Calculated properties

Formula	Space group	Case	Method	Result
monoclinic GeC2O6	C2, monoclinic	-	r2SCAN	energy of formation -1.19 eV per atom
cubic Ti4C3N	Pm-3m, cubic	under uniaxial strain of +3% in the [001] direction	GFN1-xTB (tight binding)	energy relative to the unstrained cell 9.028 meV/atom; uniaxial stress, positive in tension 9.318 GPa
monoclinic Li3SbNi2O6	C2/m, monoclinic	C2/m ordering, 56% unlike pairs	PBE	energy of formation -1.46 eV per atom
monoclinic GeSi5N8	Pm, monoclinic	-	LDA	mean electron mass 0.51 electron masses
orthorhombic Sr2SBr2	Ibam, orthorhombic	-	PBE	energy of formation -2.08 eV per atom
trigonal ZnMn2Te3	P-3m1, trigonal	under uniaxial strain of -0.5% in the [0001] direction	MACE-MPA-0 (machine-learned potential)	energy relative to the unstrained cell 0.104 meV/atom; uniaxial stress, positive in tension -0.274 GPa
orthorhombic Zn3CdS2Se2	Cmm2, orthorhombic	under biaxial strain of +2.4% in the (100) plane	Stillinger-Weber (force field)	volume 23.2 Å³ per atom
As2PI	P3m1	-	PBE+D3(BJ)	density 5.624 g/cm³; mean distance to the nearest neighbour 2.655 Å; lattice constant a 3.689 Å; lattice constant c 23.13 Å; mean distance from the I site to its first shell of neighbours 3.191 Å